Q: What does DFT-r2SCAN give for VWMo2 (P4/mmm)?
A: The mean V Bader volume is 10.8 Å3, the mean W Bader volume is 16.5 Å3 and the mean Mo Bader volume is 16.5 Å3.